Calculated properties

| compound | space group | method | result |
|---|---|---|---|
| Zr2TiPdN | P4/mmm | r2SCAN | net magnetization 0.12 T; Fermi-level spin polarization -6 % |
| TiTaZn2 | P4/mmm | r2SCAN | electronic density of states at the Fermi level N(EF) 0.43 per eV per atom |
| NaBiPo2 | R-3m | r2SCAN+rVV10 | hull distance 0.0 meV/atom; atomisation energy per atom 2.62 eV atom⁻¹; ρ 7.80 g/cm³; SOC-corrected formation energy -0.372 eV atom⁻¹ |
| Pb2SICl | P3m1 | r2SCAN+rVV10 | hull distance 76 meV/atom; atomisation energy per atom 3.26 eV atom⁻¹; ρ 6.27 g/cm³; SOC-corrected formation energy -0.750 eV atom⁻¹ |
| ThCN | C2/m | r2SCAN | mean Bader effective charge QB of Th 2.48 e; mean Bader effective charge QB of C -0.74 e; mean Bader effective charge QB of N -1.73 e |
| Ni3Pt4Sb | I4/mmm | r2SCAN | net magnetization 0.31 T; Fermi-level spin polarization -62 % |
| Y2Mg2Fe | I4/mmm | r2SCAN | L* value 81; a* -3; CIELAB yellow-blue coordinate b* 3; metric chroma C*ab 4 |
| MgAu6Zn6 | P6/mmm | r2SCAN | volume-normalized absorption cross section of a small nanosphere in water (400–700 nm) 12 μm²/μm³; volume-normalized absorption cross section of a small nanosphere in water (700–1350 nm) 2.9 μm²/μm³ |